Computed values

crystal  space group  system  functional  net moment change per monovacancy (ΔM$_{vac}$) [μ_B]
Ba$_3$Ag$_2$S$_4$  C2/m  neutral V$_\text{S}$  DFT-r2SCAN  0.00